Within PBEsol, Reuss's bound at 300 K, HfIrAl (Pnma) is found to have a PBEsol Reuss bulk modulus K_R at room temperature of 171 GPa.
Li10Ca2O7 (P-3m1) was studied in PBEsol, Reuss's bound at 300 K, where its PBEsol Reuss bulk modulus K_R at room temperature equals 82 GPa.